Formula  Space group  System  experiment  Method  Remark  Result
Cu  Fm-3m  C–C interstitial–interstitial complex, supercell with 108 lattice sites  -  RPBE on rescaled r²SCAN geometries  not checked against measurements  binding energy (of the most stable configuration found, positive if they attract) 0.125 eV
pristine Ru(0001)  -  band of the symmetric C-H stretch of CH3 bonded to C (one mode per cell) at the reacting site after the step EtSH → SEt* + H* (EtSH dissociates at a bond to H), computational cell 1.0 nm² in area  -  rev-vdW-DF2  not checked against measurements; the product may have lower forms  infrared intensity (per cell, field normal to the surface) 3.5 km/mol
acidic hydrolysis of Si(SiH3)3–F (a cluster model for Si after halogen-based etching) at its Si–F bond by H3O⁺ in water  -  3 extra explicit H2O, [etchant] = 1 M, direct route, no adduct  -  PBE0-D3(BJ)/SMD//B3LYP-D4  this method missed its lab check; a structure keeps a stray imaginary mode; rough, as its top isn't a saddle; probably too high, as the hydronium must stay beside the bond  Gibbs energy barrier at 25 °C (largest rise from the reactants or any minimum reached first) 89.3 kJ/mol; log10 of the Eyring rate per bond in s⁻¹ (25 °C, 1 mol/L of etchant) -2.8
a free-standing (001) film of 8 cation layers cut from monoclinic (P21/c) ZrO2  -  with 2 H2O taken up on each face per 27 Å² cell  -  r²SCAN on r²SCAN+rVV10 geometries  not checked against measurements; sensitive to the arrangement of H  magnitude of the difference between its faces' vacuum levels 0.01 eV
Ta  Im-3m  In replacing Ta at the coherent twin interface with (112) twin plane, after in-plane rigid-body translation from the ideal configuration  -  DFT (r2SCAN)  not checked against measurements  segregation energy (on the site nearest the fault plane, negative if bound) -0.012 eV
gaseous Sn(NHMe)4  -  name: tetrakis(methylamido)tin  -  ωB97M-V without VV10//ωB97X-D3(BJ)  -  dipole moment 0.01 D
the reaction SiClF2* → SiClF* + F* on Si-terminated Mo3Si(110)  -  -  -  harmonic transition-state theory on RPBE//rev-vdW-DF2  -  log10 of the forward rate constant in s⁻¹ (200 °C) 6.7; log10 of the forward rate constant in s⁻¹ (300 °C) 7.8; log10 of the forward rate constant in s⁻¹ (400 °C) 8.6; log10 of the backward rate constant in s⁻¹ (300 °C, per site at unit coverages) 10.9
InGaZnO4  P2/m  hafnium substitutional on gallium, Ga and Zn ordered in rows, charge +1, atom: O with 1 Ga at 1.90 Å, 1 Hf at 1.99 Å and 2 Zn at 2.01 to 2.44 Å, 2.0 Å from the defect  -  r²SCAN ΔSCF  such values missed their lab check  core-level O 1s binding-energy shift (relative to the same site in the perfect crystal) 0.53 eV; core-level O 1s binding-energy shift (relative to the mean over O's sites in the perfect crystal) 0.80 eV; initial-state part of the O 1s shift (relative to the same site in the perfect crystal) 0.53 eV; final-state (screening) part of the O 1s shift (relative to the same site in the perfect crystal) 0.00 eV
second transition state in the aqueous cleavage of the Si-Si bond of SiF3-SiH3 (a cluster model of silicon) by water  -  3 further explicit waters, in pure water, associative path; at this point: Si-Si breaks and 3 H transfers  -  ωB97M-V/SMD//B3LYP-D4  -  Si-Si Wiberg bond order (bond to the leaving group) 0.19; intrinsic atomic orbital charge on the central Si 2.05 e; intrinsic atomic orbital charge on the leaving Si -0.26 e
SrPdGa3  Cmcm  r2SCAN structure, axes c < a < b  -  LAK  -  ballistic conductance per area (across the (001) plane) 0.363 ×10¹⁵ S/m²; ballistic conductance per area (across the (100) plane) 0.338 ×10¹⁵ S/m²; ballistic conductance per area (across the (010) plane) 0.281 ×10¹⁵ S/m²; ballistic conductance per area (across the (110) plane) 0.333 ×10¹⁵ S/m²; ballistic conductance per area (across the (101) plane) 0.351 ×10¹⁵ S/m²; ballistic conductance per area (across the (011) plane) 0.352 ×10¹⁵ S/m²
borophosphosilicate glass with three B and two P to 14 Si (modelled as Si28B6P4O75)  -  reaction B-O + HF → B-F + H-O of one molecule with one B-O bond, at one 1.37 Å bond picked for a low transition state, with the attacked B bonded to 3 O, and the leaving O to 1 B and 1 Si at an angle of 127° to the bond  -  rev-vdW-DF2 on r²SCAN+rVV10 geometries  the same calculation in r2SCAN+rVV10 missed its lab check on reaction energies; the glass is a bond-switching model  reaction energy (from the free gas and the empty glass, negative if favourable) -0.44 eV
dissociation of SiCl3OCH(CH2N(CH3)2)(CH3)* into dmap* and SiCl3* on Ni/Si-terminated NiSi(111)  -  dmap: 1-dimethylamino-2-propoxide  -  optB88-vdW//rev-vdW-DF2  not checked against measurements  reaction energy (each species adsorbed separately) -0.83 eV
anatase TiO2  I41/amd  ruthenium substitutional on titanium  -  hybrid DFT (HSE06)  -  distance from the Ru atom to its nearest neighbour, O (charge +4) 1.78 Å; displacement of the Ru atom from the lattice site (charge +4) 0.00 Å; distance from the Ru atom to its nearest neighbour, O (charge +3) 1.77 Å; displacement of the Ru atom from the lattice site (charge +3) 0.10 Å; distance from the Ru atom to its nearest neighbour, O (charge +2) 1.85 Å; displacement of the Ru atom from the lattice site (charge +2) 0.01 Å
dipolar dissociation (DD) channel e⁻ + AlH(SH) → [SH]⁻ + [AlH]⁺ + e⁻ (gas phase)  -  -  -  CCSD(T)//ωB97X-D3(BJ)  not checked against measurements  thermochemical threshold energy at 0 K 8.62 eV
Li  Im-3m  -  a = 3.509 Å (bcc, 293 K)  DFT (PBEsol)  -  lattice constant a 3.4337 Å
dissociative attachment process e + CuClBr → Br + CuCl⁻ in the gas phase  -  -  -  CCSD(T)//ωB97X-D3(BJ)  not checked against measurements  thermochemical threshold energy at 0 K 0.67 eV
Cu3Al  Pmmn  copper vacancy defect, Cu 4e site, a < b  -  RPBE + dilute-defect thermodynamics  not checked against measurements  effective formation energy at low temperature (stoichiometric crystal) 0.92 eV
product complex of the gas-phase reaction RuCp2 + SiH(OSiH3)3 → RuHCp + Si(OSiH3)3(cyclo[CHCHCHCHCH])  -  singlet; second reactant: a molecular model of a hydride; surface modeled: silica  -  PW6B95-D3(BJ)//ωB97X-D3(BJ)  not checked against measurements  enthalpy at 298 K relative to the separated reactants 59.1 kJ/mol
TiAl  P4/mmm  interstitial oxygen atom, lowest-energy site, O coordinated by 1 Al and 4 Ti, relative to gas-phase O2  -  DFT (r2SCAN)  not checked against measurements; run without spin, though r2SCAN would give the crystal moments  solution energy (without zero-point energy) -3.66 eV; solution energy (with zero-point energy) -3.63 eV
SiClN(C(CH3)(NCH3))(CH3)* on Ni-terminated δ-Ni2Si(100) (b < a < c setting)  -  -  -  rev-vdW-DF2  this method missed its lab check  formation energy (against CH4(g), NH3(g), SiH4(g), HCl(g) and H2(g)) 0.87 eV
Hf(OMe)4 adsorbed on amorphous SiO2 with 4.1 F per nm²  -  coverage 0.69 per nm², reacted: split into HfC3H9O3 (on O) and CH3O (on Si), 1 Hf-O bond opened  -  HSE06-D3//r²SCAN+rVV10  not checked against measurements; one small patch, and a learned potential made the glass; counts from the monomer, though the vapour can be largely dimers; the surface is metastable, as it has a lower form; other products may be lower  reactive adsorption energy from the gas (negative if exothermic) -1.55 eV
diffusion of the pair of substitutional As and a vacancy on Si sites along the Σ13 (510)[001] symmetric tilt grain boundary in diamond-cubic Si  -  Q = 0  -  DD-PBE0  not checked against measurements; a lower path may exist  migration barrier (along [1-50]) 2.49 eV; migration barrier in the easiest direction minus the bulk's 1.38 eV; migration barrier in the easiest direction minus the bulk's, plus the segregation energy 0.05 eV
SnS(g) + e⁻ → Sn(g) + S⁻(g)  -  -  -  ωB97M-V//ωB97X-D3(BJ)  not checked against measurements; an atom's spin-orbit lowering may be too small  thermochemical threshold energy at 0 K 2.65 eV
the aqueous cleavage of the Ge-O bond of GeF3-OSiH3 (a cluster model of SiGe's oxide) by OH⁻  -  3 further explicit waters, etchant at 1 mol/L, associative path  -  B3LYP-D4/C-PCM  this method missed its lab check; rough, as its top isn't a saddle  Gibbs energy rise at 25 °C (between the two points that set ωB97M-V's barrier) 36.5 kJ/mol